Ca4Zn3Cu3Al2 (Pm, monoclinic) by r2SCAN → formation energy -0.26 eV/atom
YInI6, sheet by HSE12s → ionization potential 7.28 eV
TiCoAl2 (R3m, rhombohedral) by r2SCAN → density of states within about 0.2 eV of the Fermi level 0.909 states/eV per atom, mean Fermi velocity 2.381 10⁵ m/s
Y3Sc2InN6 (Pmm2, orthorhombic) by PBEsol (remark: doubtful) → electron effective mass 0.21 m_e